With HSE06, we obtain for trigonal Ti₂NbAlC₂ in P3m1 (remark: doubtful: it includes the strain energy of another functional's geometry) a formation energy of -0.88 eV/atom.